| formula | system | functional | remark | result |
|---|---|---|---|---|
| P42/mnm phase of SnO₂ in which tantalum substitutes for 3.12% of the tin atoms (8.6×10²⁰ dopants per cm³) | neutral dopants arranged periodically, fixed undoped r2SCAN cell, without spin-orbit interaction | TASK on r2SCAN geometries | the same calculation in HSE06 missed its lab check | electron optical mass parallel to c for the rigid-band host at equal carrier concentration 0.343 m_e; optical effective mass normal to c of the undoped host at the same electron density in the rigid-band approximation 0.415 m_e |
| am-InGaZnO₄ | O atom (bonded to 1 In and 2 Ga; 2.84 Å from the defect) at an O vacancy holding two H (charge 0; as two H on metals; the missing O was bonded to 3 In and 1 Zn; nearest metals In at 1.8 Å, Zn at 2.0 Å, In at 2.2 Å, In at 2.6 Å and Ga at 3.5 Å) | r2SCAN | such values missed their lab check; a learned potential made the glass; includes a lasting rearrangement of the glass | nuclear quadrupole coupling constant C_Q of ¹⁷O 3.83 MHz; asymmetry parameter η of the electric field gradient tensor 0.09 |